DFT results

B19 TiAu (space group Pmma, orthorhombic), (001) in-plane biaxial strain of +0.5% by PBEsol+DMFT → maximum long-time d-shell magnetic moment in the paramagnetic phase 0.584 μ_B, largest instantaneous d-shell magnetic moment 1.745 μ_B, quasiparticle mass enhancement 1.623
CoPtF6 (space group R-3, rhombohedral), (10-10) in-plane biaxial strain of +0.8% by PBEsol+DMFT → maximum long-time d-shell magnetic moment in the paramagnetic phase 2.923 μ_B, largest instantaneous d-shell magnetic moment 2.939 μ_B
RhCuTe4 (space group P2/m, monoclinic) by PBEsol+DMFT → maximum long-time d-shell magnetic moment in the paramagnetic phase 0.052 μ_B, largest instantaneous d-shell magnetic moment 1.144 μ_B, quasiparticle mass enhancement 1.020
ZrTiPbO2 (space group Cmcm, orthorhombic) by PBEsol+DMFT → maximum long-time d-shell magnetic moment in the paramagnetic phase 0.898 μ_B, largest instantaneous d-shell magnetic moment 1.622 μ_B, quasiparticle mass enhancement 2.303
Ni6SnAs (space group P4/mmm) by PBEsol+DMFT → maximum long-time d-shell magnetic moment in the paramagnetic phase 0.083 μ_B, largest instantaneous d-shell magnetic moment 1.009 μ_B, quasiparticle mass enhancement 1.473
TiAg4Al (space group Cmmm, orthorhombic) by PBEsol+DMFT → maximum long-time d-shell magnetic moment in the paramagnetic phase 0.380 μ_B, largest instantaneous d-shell magnetic moment 1.728 μ_B, quasiparticle mass enhancement 1.317
B2 iron monosilicide, (110) in-plane biaxial strain of +2% by PBEsol+DMFT → maximum long-time d-shell magnetic moment in the paramagnetic phase 0.136 μ_B, largest instantaneous d-shell magnetic moment 1.565 μ_B, quasiparticle mass enhancement 1.324
wolframite-type nickel molybdate by PBEsol+DMFT (remark: not the ground state) → maximum long-time d-shell magnetic moment in the paramagnetic phase 1.838 μ_B, largest instantaneous d-shell magnetic moment 1.888 μ_B